Si₄SeS₃ in C2, #5 by DFT-LDA (remark: doubtful: it relaxed to a cell whose proportions differ from the given one's by over 8%) -> mixing energy relative to SiS and SiSe in the C2/m structure 1.492 meV atom⁻¹